We ran DFT-PBE on a neutral O interstitial in Ruddlesden-Popper Sr2MnO4 (28-atom host supercell, chemical potentials taken from the elemental phases) (remark: doubtful: it includes the strain energy of another functional's geometry) and found that its defect formation energy is 1.49 eV.
When a neutral vacant Si site (site 2 of 2) in HfSi3O8 in C2 (24-atom host supercell, chemical potentials taken from the elemental phases) is calculated with DFT-PBE (remark: doubtful: it includes the strain energy of another functional's geometry), the defect formation energy is 12.78 eV.
We ran rSCAN on a neutral vacant Ge site (site 2 of 2) in α-Ge3N4 (supercell size: 28 atoms, chemical potential limit: N-rich) (remark: doubtful: it includes the strain energy of another functional's geometry) and found that its defect formation energy is 8.88 eV.
We ran PET-OMat-S (machine-learned potential) on a neutral vacant Al site (next to 4 As) in InAlSbAs in P3m1 (36-atom host supercell, chemical potentials taken from the elemental phases) and found that its defect formation energy is 3.10 eV.
We ran MACE-MPA-0+D3(BJ) (machine-learned potential) on a neutral vacant Bi site (5-fold site) in BiCl in C2/m (supercell size: 24 atoms, chemical potential limit: Cl-rich) and found that its defect formation energy is -0.86 eV.
We ran MACE-MPA-0 (machine-learned potential) on a neutral Ge-on-Si antisite defect in Ti3Co3GeSi2 in P31m (27-atom host supercell, chemical potentials taken from the elemental phases) and found that its defect formation energy is 0.55 eV.
When a neutral vacant As site (next to 2 Al, 1 Ga and 1 In) in InGaAl4As6 in P2 (24-atom host supercell, chemical potentials taken from the elemental phases) is calculated with PET-OMat-S (machine-learned potential), the defect formation energy is 2.81 eV.
We ran MACE-MPA-0+D3(BJ) (machine-learned potential) on a neutral vacant O site (next to 3 Si) in SnSi3O8 in Cmmm (24-atom host supercell, chemical potentials taken from the elemental phases) and found that its defect formation energy is 6.90 eV.
When a neutral vacant Pt site in PtNi2 in Immm (supercell size: 27 atoms, chemical potential limit: Pt-rich) is calculated with DFT-PBEsol, the defect formation energy is 2.02 eV.
We ran DFT-PBE on a neutral Sc-on-Ga antisite defect in ScGaN2 in Cm (32-atom supercell at +1% equibiaxial strain parallel to (11-20), pure elements as reservoirs) and found that its defect formation energy is -2.73 eV.
When a neutral Cd-on-Ca antisite defect in CaCdF4 in R-3m (24-atom host supercell, chemical potentials taken from the elemental phases) is calculated with PBE+D3(BJ) (remark: doubtful: it includes the strain energy of another functional's geometry), the defect formation energy is 5.38 eV.
When a neutral As vacancy in In4AsP3 in P-43m (32-atom cell, from the pure elements) is calculated with DFT-PBEsol (remark: doubtful: it includes the strain energy of another functional's geometry), the defect formation energy is 2.88 eV.
When a neutral Zn-on-Cd antisite in MgCdZn2O4 in P3m1 (32-atom cell, from the pure elements) is calculated with SevenNet-l3i5 (machine-learned potential), the defect formation energy is -1.11 eV.
When a neutral P vacancy (next to 4 Nb and 2 Ta) in TaNbP2 in Imm2 (36-atom cell, from the pure elements) is calculated with SCAN (remark: doubtful: it includes the strain energy of another functional's geometry), the defect formation energy is 4.39 eV.
When a neutral Ti interstitial in TiSi3C4 in P3m1 (32-atom host supercell, chemical potentials taken from the elemental phases) is calculated with DFT-PBEsol, the defect formation energy is 3.13 eV.
We ran DFT-r2SCAN on a neutral vacant Ti site in TiReSi in P-62m (27-atom host supercell, chemical potentials taken from the elemental phases) and found that its defect formation energy is 4.80 eV.
When a neutral vacant N site (site 7 of 8) in Si3Ge3N8 in Pm (28-atom host supercell, chemical potentials taken from the elemental phases) is calculated with PET-OMat-S (machine-learned potential), the defect formation energy is 2.74 eV.
We ran rev-vdW-DF2 on a neutral Sb-on-Ge antisite defect (site 1 of 2) in ScGe2SbTe5 in P3m1 (36-atom host supercell, chemical potentials taken from the elemental phases) (remark: doubtful) and found that its defect formation energy is 0.77 eV.
When a neutral interstitial B atom in TiSi in Cmmm (supercell size: 32 atoms, chemical potential limit: Si-rich) is calculated with PET-MAD-S 1.6 (machine-learned potential), the defect formation energy is -0.05 eV.
We ran WC on a neutral Si interstitial in GeSi5 in P3m1 (supercell size: 24 atoms, chemical potential limit: Ge-rich) (remark: doubtful: it includes the strain energy of another functional's geometry) and found that its defect formation energy is 3.26 eV.
We ran PET-OMat-S+D3(BJ) (machine-learned potential) on a neutral vacant P site (next to 2 Al and 2 Ga) in In2GaAl2P5 in Cm (30-atom host supercell, chemical potentials taken from the elemental phases) and found that its defect formation energy is 3.66 eV.
We ran DFT-PBE on a neutral Si-on-Nb antisite in TiNbSi4 in F222 (36-atom cell, from the pure elements) and found that its defect formation energy is 4.49 eV.
We ran LAK on a neutral vacant N site (next to 3 Al and 1 Ga) in GaAlN2 in R3m (28-atom host supercell, chemical potentials taken from the elemental phases) (remark: doubtful: it includes the strain energy of another functional's geometry) and found that its defect formation energy is 6.00 eV.
When a neutral Ge-on-Si antisite defect in WGeSi in Cmcm (36-atom host supercell, chemical potentials taken from the elemental phases) is calculated with DFT-PBE (remark: doubtful: it includes the strain energy of another functional's geometry), the defect formation energy is 0.73 eV.